Simulation summary

regular hafnium-oxygen bond near the interface of amorphous HfO2 on amorphous Al2O3, 1.3 Å into the amorphous HfO2 from interface 1, total charge 0, reaction: Hf-O + H2 → Hf-H + H-O; r2SCAN+rVV10 (remark: one path at one site in one model; the bonds that change differ from those named; not checked against measurements); energy of the initial state relative to the neutral site alone and H2 in the gas 1.10 eV; energy of the transition state relative to the neutral site alone and H2 in the gas 1.22 eV; energy of the final state relative to the neutral site alone and H2 in the gas 0.46 eV
a regular As-As bond near the interface of Al2O3 on As-terminated GaAs(001), 1.0 Å into the GaAs from interface 1, the upper As-terminated (001) face of GaAs against Al2O3, total charge 0, reaction: As-As + H2 → As-H + H-As; HISS (remark: one path at one site in one model; not checked against measurements); energy of the initial state relative to the neutral site alone and H2 in the gas 0.08 eV; energy of the transition state relative to the neutral site alone and H2 in the gas 1.67 eV; energy of the final state relative to the neutral site alone and H2 in the gas 0.53 eV
O vacancy near the interface of SiO2 on Si0.5Ge0.5(001) strained to Si, 0.9 Å into the Si0.5Ge0.5 from interface 1, total charge 0, reaction: Si-Si + H2 → Si-H + H-Si; r2SCAN+rVV10 (remark: one path at one site in one model; the reactants have a lower arrangement; not checked against measurements); energy of the initial state relative to the neutral site alone and H2 in the gas 0.09 eV
regular hafnium-oxygen bond near the interface of amorphous HfO2 on amorphous InGaZnO4, 1.5 Å into the amorphous HfO2 from interface 2, total charge 0, reaction: Hf-O + H2 → Hf-H + H-O; HSE06 (remark: one path at one site in one model; an end point may not be fully relaxed; not checked against measurements); energy of the initial state relative to the neutral site alone and H2 in the gas 1.52 eV; energy of the transition state relative to the neutral site alone and H2 in the gas 2.23 eV; energy of the final state relative to the neutral site alone and H2 in the gas 1.84 eV
regular indium-oxygen bond near the interface of amorphous Al2O3 on amorphous In3GaZn2O8, 3.3 Å into the amorphous In3GaZn2O8 from interface 2, total charge 0, reaction: In-O + H2 → In-H + H-O; r2SCAN (remark: one path at one site in one model; the bonds that change differ from those named; an end point may not be fully relaxed; not checked against measurements); energy of the initial state relative to the neutral site alone and H2 in the gas 0.49 eV
O vacancy near the amorphous Al2O3/amorphous InGa3Zn2O8 interface, 4.9 Å into the amorphous InGa3Zn2O8 from interface 1, total charge 0, reaction: the O vacancy + H2 → 2 H on its cations; HISS (remark: one path at one site in one model; not checked against measurements); energy of the initial state relative to the neutral site alone and H2 in the gas 0.29 eV; energy of the transition state relative to the neutral site alone and H2 in the gas 1.11 eV; energy of the final state relative to the neutral site alone and H2 in the gas -0.17 eV
O vacancy near the Al2O3/cation-terminated In0.5Ga0.5As(001) interface, 0.1 Å into the In0.5Ga0.5As from interface 1, the upper cation-terminated (001) face of In0.5Ga0.5As against Al2O3, total charge 0, reaction: the O vacancy + H2 → 2 H on its cations; HISS (remark: one path at one site in one model; an end point may not be fully relaxed; not checked against measurements); energy of the initial state relative to the neutral site alone and H2 in the gas 0.06 eV; energy of the transition state relative to the neutral site alone and H2 in the gas 2.21 eV; energy of the final state relative to the neutral site alone and H2 in the gas 1.22 eV
an O vacancy near the interface of amorphous SiO2 on amorphous InGaZnO4, 1.3 Å into the amorphous InGaZnO4 from interface 1, total charge 0, reaction: the O vacancy + H2 → 2 H on its cations; r2SCAN (remark: one path at one site in one model; not checked against measurements); energy of the initial state relative to the neutral site alone and H2 in the gas 0.85 eV; energy of the transition state relative to the neutral site alone and H2 in the gas 1.47 eV; energy of the final state relative to the neutral site alone and H2 in the gas 0.63 eV
O vacancy near the amorphous HfO2/amorphous InGaZn4O7 interface, 1.0 Å into the amorphous HfO2 from interface 1, total charge 0, reaction: the O vacancy + H2 → 2 H on its cations; HSE06 (remark: one path at one site in one model; not checked against measurements); energy of the initial state relative to the neutral site alone and H2 in the gas 0.50 eV; energy of the transition state relative to the neutral site alone and H2 in the gas 0.65 eV; energy of the final state relative to the neutral site alone and H2 in the gas -1.02 eV
V_O defect in the interface region of Al2O3 on GaN(0001), 2.7 Å into the amorphous Al2O3 from interface 1, the Ga face, (0001), of GaN against Al2O3, total charge 0, reaction: the O vacancy + H2 → 2 H on its cations; HSE06 (remark: one path at one site in one model; the reactants have a lower arrangement; not checked against measurements); energy of the initial state relative to the neutral site alone and H2 in the gas 0.81 eV
regular silicon-oxygen bond near the interface of amorphous La2O3 on amorphous SiO2, 2.7 Å into the amorphous SiO2 from interface 1, total charge 0, reaction: Si-O + H2 → Si-H + H-O; HSE06 (remark: one path at one site in one model; may include a change elsewhere in the stack; not checked against measurements); energy of the initial state relative to the neutral site alone and H2 in the gas 0.56 eV; energy of the transition state relative to the neutral site alone and H2 in the gas 2.40 eV; energy of the final state relative to the neutral site alone and H2 in the gas 0.54 eV
O vacancy near the interface of SiO2 on Si0.75Ge0.25(001) strained to Si, 5.7 Å into the amorphous SiO2 from interface 1, total charge 0, reaction: Si-Si + H2 → Si-H + H-Si; HSE06 (remark: one path at one site in one model; not checked against measurements); energy of the initial state relative to the neutral site alone and H2 in the gas 0.63 eV; energy of the transition state relative to the neutral site alone and H2 in the gas 2.33 eV; energy of the final state relative to the neutral site alone and H2 in the gas -1.21 eV